Simulation summary

r2SCAN+rVV10 gives the removal of one surface atom as SiH2Cl(g) on 4H-SiC(0001), with one H on each top Si atom, after adsorbing 3.1 HCl per nm² (0.98 nm² surface cell) (remark: not checked against measurements; a rebuilt layer, which a real surface needn't reach; an upper bound; on the hexagonally stacked one of this polytype's two terraces) a removal energy of the most easily removed site found, with surface species providing any ligands of 2.91 eV.